First-principles data

1. α-Al2O3 (R-3c), vacant aluminum site (Va_Al), charge 0, spin 3/2, about C3 symmetry, nucleus: Al with 6 O at 1.86 to 1.97 Å, 3.0 Å from the atom with the most spin, mean of 3 alike: DD-PBE0 on HSE06 geometries (remark: the ground state is unsure) ²⁷Al C_Q 1.42 MHz, spin-up minus spin-down electron count in the atom's Voronoi cell -0.002 electrons
2. wurtzite AlN (P63mc), O on N's site next to a vacancy of Al, charge -1, spin 1/2, about C1 symmetry, nucleus: Al with 4 N at 1.86 to 1.89 Å, 1.86 Å from the atom with the most spin: HSE ²⁷Al C_Q 2.78 MHz, quadrupolar asymmetry parameter η_Q 0.74, spin-up minus spin-down electron count in the atom's Voronoi cell 0.001 electrons, site-projected net spin of s character (PAW sphere) -0.003 electrons, integrated p spin density inside the atomic PAW sphere -0.005 electrons, d-orbital spin population in the atom's PAW sphere 0.005 electrons